Calculated properties

At the PET-MAD-S 1.6 (machine-learned potential) level, the (100) surface of monoclinic AuI6Tl [C2/m, No. 12] (t_film = 21.6 Å) shows a specific surface energy of 0.14 J m⁻².